formula	system	functional	remark	result
the reaction RhCl(CO)2* → Rh(CO)2* + Cl* on Al/Rh-terminated RhAl(110)	-	rev-vdW-DF2	this method missed its lab check; it probably has a faster way to split; no saddle was found on the path	forward barrier on the proposed reaction coordinate, measured from the adsorbed reactant 0.14 eV; maximum energy along the proposed reaction path, relative to the gas-phase reactant -3.20 eV
reaction Ru(chd)(CO)2* → Ru(chd)(CO)* + CO* on Ru(10-11)	chd: 1,3-cyclohexadiene	r²SCAN+rVV10//rev-vdW-DF2	the same calculation in rev-vdW-DF2 missed its lab check; no saddle was found on the path	forward barrier on the proposed reaction coordinate, measured from the adsorbed reactant 0.25 eV
decomposition of surface-bound CHNC(CH₃)NC to surface-bound CNC(CH₃)NC and hydrogen adatom on Rh(111)	-	rev-vdW-DF2	this method missed its lab check; no saddle, as the path falls straight to the products	forward barrier on the proposed reaction coordinate, measured from the adsorbed reactant 0.79 eV
reaction NbH(Cp)* → NbH* + (Cp)* on Si-terminated NbSi2(10-12)	-	RPBE//rev-vdW-DF2	no saddle, and the path may rise further	forward barrier on the proposed reaction coordinate, measured from the adsorbed reactant 2.83 eV
reaction Al(C2H5)(Cp)* → Al(Cp)* + C2H5* on Al/Ir-terminated IrAl(110)	-	optB88-vdW//rev-vdW-DF2	the same calculation in rev-vdW-DF2 missed its lab check; no saddle, as the path falls straight to the products	forward barrier on the proposed reaction coordinate, measured from the adsorbed reactant 1.08 eV
dissociation of adsorbed Al(CH₃CH(CH₂)CH₃)2Br into adsorbed Al(CH₃CH(CH₂)CH₃)Br and CH₃CH(CH₂)CH₃ on Al-terminated Al₃Ti(110)	-	optB88-vdW//rev-vdW-DF2	the same calculation in rev-vdW-DF2 missed its lab check; no saddle, as the path falls straight to the products; the top lies below the separated reactants or products	forward barrier on the proposed reaction coordinate, measured from the adsorbed reactant -0.08 eV; maximum energy along the proposed reaction path, relative to the gas-phase reactant -1.52 eV
dissociation step AlH₃(N(CH₃)₃)(ad) → AlH₃(ad) + N(CH₃)₃(ad) on the Ni(111) slab	-	optB88-vdW//rev-vdW-DF2	the same calculation in rev-vdW-DF2 missed its lab check; it probably has a faster way to split; no saddle, and the path may rise further	forward barrier on the proposed reaction coordinate, measured from the adsorbed reactant 1.57 eV; maximum energy along the proposed reaction path, relative to the gas-phase reactant -1.22 eV
dissociation step MoO(N(CH₃)₂)(ad) → MoO(ad) + N(CH₃)₂(ad) on the Mo(110) slab	-	RPBE//rev-vdW-DF2	no saddle, as the path falls straight to the products	forward barrier on the proposed reaction coordinate, measured from the adsorbed reactant 0.67 eV